(1 0 1) tetragonal thallium monosulfide surface (space group I4/mcm), film thickness 5.1 Å
functional: HSE06@PBE
electron affinity: 3.3 eV

(1 1 0) Zn4AuPt3 surface (space group P4/mmm), film thickness 8.1 Å
functional: WC
remark: doubtful: it includes the strain energy of another functional's geometry
surface energy: 2.0 J/m²

KNbO3 (space group P4mm), Ge substituting for Nb, 1 in 8
functional: optB88-vdW
remark: doubtful: it includes the strain energy of another functional's geometry
substitution energy: 6.6 eV

MgAs2 (space group Pna2_1)
functional: DFT-PBEsol
energy of formation: -0.2 eV per atom

Au2MgCa, film, in (10-10) orientation,, roughly 9 angstroms thick, using the ordered phase's crystallographic axes, outermost gold atoms replaced by palladium
functional: DFT-PBEsol
remark: doubtful
density of states within about 0.2 eV of the Fermi level: 0.387 states/eV per atom

CaBiTeSeBr (space group C2/m)
functional: DFT-r2SCAN
energy of formation: -1.3 eV per atom

SnCuMgS4 (space group Imma), neutral S_{Cu} center, calculated in a cell of 28 atoms
functional: DFT-PBEsol
density of states within about 0.4 eV of the Fermi level: 0.428 states/eV per atom

(1 0 0) TaHfSi surface (space group P4/nmm), film thickness 11.3 Å
functional: HISS
computed band gap: 0.0 eV